Q: What does PBEsol give for CsLiTa2O6 in P4/mmm (remark: without LO-TO splitting)?
A: The highest zone-center phonon frequency is 846 cm-1.

Q: What does PET-OMat-S (machine-learned potential) give for ScY2Al2N5 in C2/m (remark: without LO-TO splitting)?
A: The highest zone-center phonon frequency is 620 cm-1.

Q: What does PET-OMat-S (machine-learned potential) give for CsGeBrCl2 in P4/mmm (remark: without LO-TO splitting)?
A: The highest zone-center phonon frequency is 91 cm-1.

Task: estimate the r2SCAN result for ordered Cd0.25Zn0.75S in P3m1 (remark: without LO-TO splitting).
Answer: highest zone-center phonon frequency 344 cm-1

Q: What does r2SCAN give for Sn2CGe in P-4m2 (remark: without LO-TO splitting)?
A: The highest zone-center phonon frequency is 480 cm-1.

Task: estimate the LDA result for ZrZn3 in Pm-3m (remark: without LO-TO splitting).
Answer: highest zone-center phonon frequency 231 cm-1

Q: What does SevenNet-0 (machine-learned potential) give for MgZn4O5 in R3m (remark: without LO-TO splitting)?
A: The highest zone-center phonon frequency is 586 cm-1.

Task: estimate the PET-OMat-S (machine-learned potential) result for VW2Ge3Si3 in I4mm (remark: without LO-TO splitting).
Answer: highest zone-center phonon frequency 389 cm-1